Simulation summary

HSE06 on r2SCAN geometries gives an Li atom dissolved interstitially in amorphous ZrSiO4 (Fermi level at the middle of the band gap) (remark: not checked against measurements; a learned potential made the glass) a most stable charge state of 1 e.
HSE06 on r2SCAN geometries gives interstitial H at the Si core of the Lomer edge dislocation in SiC (F-43m) (Burgers vector 1/2⟨110⟩, line along ⟨110⟩, glide plane (001), core structure: 5/7 ring, one defect per 12.3 Å of line) (remark: not checked against measurements; the crystal between the cell's cores is strongly sheared) a most stable charge state (at the core, Fermi level at mid-gap) of 1 e, a most stable charge state (in the bulk, Fermi level at mid-gap) of 1 e, a transition level above the bulk valence band (+1/0, at the core) of 1.91 eV and a transition level above the bulk valence band (+1/-1, in the bulk) of 1.75 eV.